formula  system  functional  remark  result
substitutionally Ti-doped Σ5 (210)[001] symmetric tilt GB in fcc Cu  Ti at one atom per 0.14 nm² of GB, loading along the GB normal at 0 K, no Poisson relaxation, 30-site bicrystal cell, narrowest dimension 3.6 Å, GB separation 12 Å, strain from clean bicrystal length L0, σ > 0 in tension  r²SCAN  -  normal stress (at 0% strain) 0.3 GPa; normal stress (at 3% strain) 5.4 GPa; normal stress (at 6% strain) 8.8 GPa; normal stress (at 9% strain) 12.0 GPa; normal stress (at 12% strain) 14.8 GPa; normal stress (at 15% strain) 16.8 GPa
the Σ11 (113)[1-10] symmetric tilt grain boundary in fcc Ir  pulled along its normal at 0 K with the lateral lattice held, 22-site bicrystal 2.7 Å across at its narrowest with boundaries 13 Å apart, 450 eV cutoff, strain counted from the clean bicrystal's length, tension positive  GGA-PBEsol  not fully relaxed  normal stress (at 15% strain) 27.9 GPa; normal stress (at 21% strain) 24.7 GPa